Computed values

hexagonal gallium nitride, B$_\text{Ga}$–Li$_\text{Ga}$ complex, charge -1, spin 1/2, about C1 symmetry, nucleus: N with 1 B at 1.65 Å and 3 Ga at 2.00 to 2.01 Å, 2.51 Å from the atom with the most spin by HSE06 -> principal component of A(¹⁴N) with the smallest absolute value 11.7 MHz, ¹⁴N principal hyperfine coupling constant (middle by magnitude) 11.7 MHz, ¹⁴N HFC tensor principal value of greatest magnitude 23.7 MHz, core contribution to A$_{iso}$(¹⁴N) -3.81 MHz
wurtzite AlN (P63mc), O on N's site next to O on N's site, charge -1, spin 1/2, about C1 symmetry, nucleus: N with 4 Al at 1.87 to 1.93 Å, 1.93 Å from the atom with the most spin by HSE06 (remark: this charge is never the stable one) -> principal component of A(¹⁴N) with the smallest absolute value 25.3 MHz, ¹⁴N principal hyperfine coupling constant (middle by magnitude) 25.5 MHz, ¹⁴N HFC tensor principal value of greatest magnitude 30.9 MHz, core contribution to A$_{iso}$(¹⁴N) -1.27 MHz
β-Si3N4 (P63/m), Sc on Si's site, charge 0, spin 1/2, about Cs symmetry, nucleus: N with 2 Si at 1.74 Å and 1 Sc at 2.06 Å, with the most spin by HSE06 -> principal component of A(¹⁴N) with the smallest absolute value -11.1 MHz, ¹⁴N principal hyperfine coupling constant (middle by magnitude) -11.5 MHz, ¹⁴N HFC tensor principal value of greatest magnitude 88.9 MHz, core contribution to A$_{iso}$(¹⁴N) -33.1 MHz
c-indium oxide, Mo$_\text{In}$–N$_\text{O}$ complex, charge +1, spin 1/2, on the In site with 6 O at a mean 2.19 Å, about C1 symmetry, nucleus: N with 1 Mo at 1.76 Å and 3 In at 2.25 to 2.46 Å, part of the defect, 1.76 Å from the atom with the most spin by HSE06 -> principal component of A(¹⁴N) with the smallest absolute value -1.31 MHz, ¹⁴N principal hyperfine coupling constant (middle by magnitude) -5.52 MHz, ¹⁴N HFC tensor principal value of greatest magnitude -9.24 MHz, core contribution to A$_{iso}$(¹⁴N) 4.57 MHz
rutile germanium dioxide (No. 136), N$_\text{O}$–N$_\text{O}$ complex, charge +1, spin 1/2, about C1 symmetry, nucleus: N with 1 N at 1.44 Å and 3 Ge at 1.92 to 2.08 Å, part of the defect, 1.44 Å from the atom with the most spin by HSE06 (remark: this charge is never the stable one) -> principal component of A(¹⁴N) with the smallest absolute value -7.37 MHz, ¹⁴N principal hyperfine coupling constant (middle by magnitude) -8.37 MHz, ¹⁴N HFC tensor principal value of greatest magnitude 11.9 MHz, core contribution to A$_{iso}$(¹⁴N) -5.13 MHz